DFT results

Task: estimate the PBEsol result for Au2CoSc3 [No. 123] (on the lattice of Sc3CoPd2).
Answer: density of electronic states g(E) within roughly 0.2 eV on either side of the Fermi level 0.758 states/eV per atom